DFT results

PBEsol run on TaRuSi in P21/m, neutral missing Ta atom (next to 7 Ru and 5 Si), 36 atoms per supercell finished: average DOS within approximately ±0.4 eV of the Fermi level = 0.646 states/eV per atom
HSE06 run on Ga2Al2P3Sb in Amm2, As dopant on a Sb site, site fraction 1/4 finished: calculated widest band gap in the vicinity of the Fermi level = 1.235 eV, calculated E_gap (HOMO-LUMO) = 1.235 eV
LDA run on TaCr2 in Fd-3m, Re substituting for Ta, 1 in 8 (remark: doubtful: it includes the strain energy of another functional's geometry) finished: energy of substitution = 0.6 eV
MACE-MPA-0 (machine-learned potential) run on TaNi5 in C2/m finished: G_H = 84.43 GPa, polycrystalline Young's modulus (Hill) = 223.3 GPa, Poisson's ratio from the Hill-averaged bulk and shear moduli = 0.322, aggregate compressional wave velocity V_P = 5.413 km/s, speed of sound (shear waves, polycrystal) = 2.772 km/s, θ_D from the mean sound velocity = 404.4 K
HSE06 run on SrMg2PtGa in I4mm, (100) face, 8.7 Å slab finished: calculated band gap E_g = 0.0 eV
BLYP run on CaPdAs2 in Cmcm, (001) face, 9.3 Å slab (remark: doubtful: it includes the strain energy of another functional's geometry) finished: surface energy σ = 0.4 J m⁻²
HSE06 run on CaPb4S5 in Immm, neutral missing Pb atom (site 1 of 2), relative to the pure elements, supercell of 30 atoms (remark: doubtful: it includes the strain energy of another functional's geometry) finished: ΔE_f = 3.0 eV
r2SCAN run on Ti8C2N in C2/m, (001) surface, 4.5 Å film finished: nearest-neighbor distance averaged over all atoms = 2.069 Å, slab thickness d between the centres of the outermost atoms = 2.649 Å, shortest interatomic distance = 2.031 Å
LDA run on MgCd2Cl6 in C2/m, ultrathin sheet, 3L finished: hole eff. mass (directional harmonic avg.) = 2.660 m_e
v2-sregTM run on Ag3Al4 in R-3m finished: average DOS within approximately ±0.2 eV of the Fermi level = 0.341 states/eV per atom
r2SCAN run on 1T-SiTe2 in P-3m1, Ir substituting for Si, 1 in 9 (remark: doubtful: it includes the strain energy of another functional's geometry) finished: energy of substitution = -1.9 eV
PBEsol run on Sr2SiS4 in P21/m, Bi dopant on a S site (site 2 of 3), site fraction 1/16 finished: total spin moment per cell = 1 Bohr magnetons, maximum spin magnetic moment on a single atom = 0.250 Bohr magnetons
HSE06 run on CdZn2HgSe4 in I-4 finished: hole eff. mass (directional harmonic avg.) = 0.232 m_e, ΔE_mix vs. I-42m CdHg3Se4 and I-42m CdZn3Se4 = -1.070 meV atom⁻¹
r2SCAN+SOC run on Ca3LaPt8 in P3m1, neutral Ca vacancy (next to 4 Ca and 12 Pt), 36-atom cell, from the pure elements (remark: doubtful: it includes the strain energy of another functional's geometry) finished: ΔE_f = 2.4 eV
r2SCAN+SOC run on La2Pd6Zn in P-3m1 finished: ΔH_f = -0.8 eV/atom
HSE06 run on CuInS2 in Pna21 finished: calculated band gap E_g = 1.3 eV [observed: CuInS2 (I-42d): band gap 1.53 eV (bulk)]